Computed values

Task: estimate the DFT (PBE) result for Ta2VMn in P2/m.
Answer: lowest ω_opt(Γ) (< 0 if imaginary) 111.6 cm^-1

Q: What does DFT (PBEsol) give for aluminum oxide (Al2O3) in P-3m1?
A: The lowest ω_opt(Γ) (< 0 if imaginary) is 113.1 cm^-1.

Q: What does DFT (PBEsol) give for rutile tin dioxide in P4_2/mnm?
A: The lowest ω_opt(Γ) (< 0 if imaginary) is 103.9 cm^-1.

Q: What does PET-OMat-S (machine-learned potential) give for Sm2ZnVO6 in P4/mmm?
A: The lowest ω_opt(Γ) (< 0 if imaginary) is -145.0 cm^-1.

Q: What does SevenNet-0+D3(BJ) (machine-learned potential) give for HgZn2O3 in R3?
A: The lowest ω_opt(Γ) (< 0 if imaginary) is 38.93 cm^-1.

Q: What does DFT (PBE) give for Ag2AlBZrO6 in R3m?
A: The lowest ω_opt(Γ) (< 0 if imaginary) is -223.4 cm^-1.

Task: estimate the PET-OMAD-S+D3(BJ) (machine-learned potential) result for chalcopyrite magnesium silicon nitride (under uniaxial strain of +1% in the [110] direction).
Answer: lowest ω_opt(Γ) (< 0 if imaginary) 286.1 cm^-1

Q: What does DFT (PBEsol) give for Ag2Cu2SeTe in P4mm?
A: The lowest ω_opt(Γ) (< 0 if imaginary) is 30.72 cm^-1.